Computed values

amorphous In-Zn oxide (In:Zn = 2:1), Zn atom (bonded to 5 O; 2.81 Å from the defect) at interstitial H (charge -1; as a hydroxyl; nearest metals Zn at 2.4 Å, In at 2.5 Å, Zn at 2.8 Å, Zn at 2.8 Å and Zn at 2.9 Å) | r²SCAN (remark: such values missed their lab check; a learned potential made the glass; it may ionize in a larger cell; metals trap two of the electrons, and in HSE06 such forms are almost never as stable as charge +1; includes a lasting rearrangement of the glass) | quadrupole coupling C_Q of ⁶⁷Zn: -22.6 MHz | field-gradient asymmetry η: 0.23
amorphous Ga-Zn oxide (Ga:Zn = 1:2), Zn atom (neighbours O at 1.86, 1.93, 2.15 and 2.16 Å; nearest metal Zn at 2.81 Å; 3.08 Å from the defect) at interstitial H (charge +1; as a hydroxyl; nearest metals Zn at 2.4 Å, Ga at 2.4 Å, Zn at 2.5 Å, Zn at 2.7 Å and Ga at 2.9 Å) | LAK on r2SCAN geometries (remark: such values missed their lab check; a learned potential made the glass) | quadrupole coupling C_Q of ⁶⁷Zn: -35.2 MHz | field-gradient asymmetry η: 0.23